Computed values

formula; space group; functional; result
tetragonal CuFeHf₄; P4/mmm; r²SCAN; "elastic modulus c11 217 GPa; elastic modulus c12 69.9 GPa; elastic modulus c13 88.9 GPa; elastic modulus c33 186 GPa; elastic modulus c44 50.3 GPa; elastic modulus c66 49.9 GPa"
Pd6GaSn2; P-62m; r²SCAN; "elastic modulus c11 214 GPa; elastic modulus c12 134 GPa; elastic modulus c13 139 GPa; elastic modulus c33 137 GPa; elastic modulus c44 61.5 GPa"
triclinic C₁₂H₁₂Cu₃N₈; P1̄; r2SCAN+rVV10; "elastic modulus c45 12.4 GPa; elastic modulus c46 3.7 GPa; elastic modulus c56 5.7 GPa"
LiLuW2O8; P2/c; r²SCAN; "elastic modulus c11 212 GPa; elastic modulus c12 66.7 GPa; elastic modulus c13 81.5 GPa; elastic modulus c22 134 GPa; elastic modulus c23 69.9 GPa; elastic modulus c33 192 GPa"
orthorhombic AgGe₂P₄Si; Fmm2; r²SCAN; "elastic modulus c44 54.1 GPa; elastic modulus c55 49.9 GPa; elastic modulus c66 34.2 GPa"
La3Zn2Al; P4/mmm; r²SCAN; "elastic modulus c11 68.0 GPa; elastic modulus c12 36.0 GPa; elastic modulus c13 39.5 GPa; elastic modulus c33 68.4 GPa; elastic modulus c44 35.6 GPa; elastic modulus c66 39.9 GPa"
orthorhombic Al₃Hf₂Sc₃; Immm; r²SCAN; "elastic modulus c44 8.6 GPa; elastic modulus c55 80.7 GPa; elastic modulus c66 84.0 GPa"
tetragonal AuNi₂Zn₃; P4/mmm; r²SCAN; "elastic modulus c11 217 GPa; elastic modulus c12 109 GPa; elastic modulus c13 143 GPa; elastic modulus c33 161 GPa; elastic modulus c44 58.2 GPa; elastic modulus c66 56.3 GPa"
orthorhombic GaLa₂O₇Sb; Imma; r²SCAN; "elastic modulus c11 290 GPa; elastic modulus c12 113 GPa; elastic modulus c13 135 GPa; elastic modulus c22 287 GPa; elastic modulus c23 107 GPa; elastic modulus c33 266 GPa"
HfZr3N; Pmn21; r²SCAN; "elastic modulus c11 247 GPa; elastic modulus c12 77.2 GPa; elastic modulus c13 84.7 GPa; elastic modulus c22 220 GPa; elastic modulus c23 58.8 GPa; elastic modulus c33 229 GPa"
monoclinic strontium phosphinate; C2/c; r2SCAN+rVV10; "elastic modulus c11 20.2 GPa; elastic modulus c12 13.1 GPa; elastic modulus c13 10.2 GPa; elastic modulus c22 69.7 GPa; elastic modulus c23 23.8 GPa; elastic modulus c33 68.0 GPa"
tetragonal Ga₃GeIr₄La₂; P4̄m2; r²SCAN; "elastic modulus c11 196 GPa; elastic modulus c12 123 GPa; elastic modulus c13 120 GPa; elastic modulus c33 210 GPa; elastic modulus c44 37.6 GPa; elastic modulus c66 32.1 GPa"
triclinic C₃H₄N₃ORbS₃; P1̄; r2SCAN+rVV10; "elastic modulus c45 -3.9 GPa; elastic modulus c46 0.0 GPa; elastic modulus c56 1.5 GPa"
Y3CuAg; Cmcm; r²SCAN; "elastic modulus c44 35.3 GPa; elastic modulus c55 32.7 GPa; elastic modulus c66 35.1 GPa"
tetragonal AgCaLaMg; P4mm; r²SCAN; "elastic modulus c11 51.9 GPa; elastic modulus c12 30.0 GPa; elastic modulus c13 28.9 GPa; elastic modulus c33 46.8 GPa; elastic modulus c44 24.5 GPa; elastic modulus c66 30.1 GPa"
orthorhombic ordered TiGa₁.₅Al₀.₅; Cmmm; r²SCAN; "elastic modulus c44 85.2 GPa; elastic modulus c55 91.1 GPa; elastic modulus c66 72.7 GPa"
triclinic C₇H₈Br₂; P1̄; r2SCAN+rVV10; "elastic modulus c44 6.1 GPa; elastic modulus c55 5.0 GPa; elastic modulus c66 5.3 GPa; elastic modulus c14 2.8 GPa; elastic modulus c15 0.0 GPa; elastic modulus c16 0.2 GPa"
triclinic Ba₂Sr₁₃; P1̄; r²SCAN; "elastic modulus c45 -0.3 GPa; elastic modulus c46 1.3 GPa; elastic modulus c56 1.4 GPa"
orthorhombic CaN₄ZnZr₂; Cmcm; r²SCAN; "elastic modulus c11 398 GPa; elastic modulus c12 68.4 GPa; elastic modulus c13 73.7 GPa; elastic modulus c22 331 GPa; elastic modulus c23 84.9 GPa; elastic modulus c33 303 GPa"
orthorhombic MoPtRuW; Pmmm; r²SCAN; "elastic modulus c11 445 GPa; elastic modulus c12 277 GPa; elastic modulus c13 220 GPa; elastic modulus c22 450 GPa; elastic modulus c23 215 GPa; elastic modulus c33 516 GPa"
monoclinic Ag₂P₃; C2/m; r²SCAN; "elastic modulus c11 158 GPa; elastic modulus c12 40.8 GPa; elastic modulus c13 50.1 GPa; elastic modulus c22 147 GPa; elastic modulus c23 66.7 GPa; elastic modulus c33 85.6 GPa"
hexagonal Bi₂Sr₆Zn; P6̄2m; r2SCAN+rVV10; "elastic modulus c11 45.7 GPa; elastic modulus c12 19.5 GPa; elastic modulus c13 17.0 GPa; elastic modulus c33 39.6 GPa; elastic modulus c44 22.0 GPa"
monoclinic ordered Hf₀.₇₅Ti₀.₂₅Si; Pm; r²SCAN; "elastic modulus c44 153 GPa; elastic modulus c55 101 GPa; elastic modulus c66 89.0 GPa; elastic modulus c15 -4.6 GPa; elastic modulus c25 2.3 GPa; elastic modulus c35 -5.0 GPa"
Sr3Zn4Sn2; C2/m; r²SCAN; "elastic modulus c44 37.2 GPa; elastic modulus c55 20.8 GPa; elastic modulus c66 35.7 GPa; elastic modulus c15 -19.2 GPa; elastic modulus c25 3.4 GPa; elastic modulus c35 -12.1 GPa"
cubic Cu₂InTm; Fm3̄m; r²SCAN; "elastic modulus c11 145 GPa; elastic modulus c12 78.2 GPa; elastic modulus c44 59.7 GPa"
monoclinic Ca₂GaPd₂; C2/c; r²SCAN; "elastic modulus c44 26.3 GPa; elastic modulus c55 36.9 GPa; elastic modulus c66 35.9 GPa; elastic modulus c15 -12.0 GPa; elastic modulus c25 5.5 GPa; elastic modulus c35 -10.9 GPa"
La3IrIn; P21/m; r²SCAN; elastic modulus c46 1.2 GPa
triclinic GaNa₆P₃; P1̄; r²SCAN; "elastic modulus c45 0.2 GPa; elastic modulus c46 -2.6 GPa; elastic modulus c56 0.0 GPa"
monoclinic CoPt₂Sc₈; C2/m; r²SCAN; "elastic modulus c11 127 GPa; elastic modulus c12 58.2 GPa; elastic modulus c13 52.2 GPa; elastic modulus c22 146 GPa; elastic modulus c23 60.7 GPa; elastic modulus c33 127 GPa"
C12H12Cu2O4S4; P21/c; r2SCAN+rVV10; "elastic modulus c11 37.0 GPa; elastic modulus c12 18.5 GPa; elastic modulus c13 12.5 GPa; elastic modulus c22 47.2 GPa; elastic modulus c23 8.9 GPa; elastic modulus c33 20.2 GPa"
tetragonal Al₅Co₄Ir; P4/mmm; r²SCAN; "elastic modulus c11 319 GPa; elastic modulus c12 136 GPa; elastic modulus c13 122 GPa; elastic modulus c33 373 GPa; elastic modulus c44 150 GPa; elastic modulus c66 158 GPa"
orthorhombic CHoRu₂Si; Cmcm; r²SCAN; "elastic modulus c11 250 GPa; elastic modulus c12 159 GPa; elastic modulus c13 142 GPa; elastic modulus c22 366 GPa; elastic modulus c23 133 GPa; elastic modulus c33 328 GPa"